Computed values

AgLa4GeN [Cmcm, #63] / DFT (r2SCAN) / average net Bader charge per La atom 1.39 e / average net Bader charge per Ag atom -1.75 e / average net Bader charge per Ge atom -1.96 e / average net Bader charge per N atom -1.83 e
Au2Co2Zr5 [Cmce, #64] / DFT (r2SCAN) / average net Bader charge per Zr atom 1.42 e / average net Bader charge per Co atom -1.87 e / average net Bader charge per Au atom -1.68 e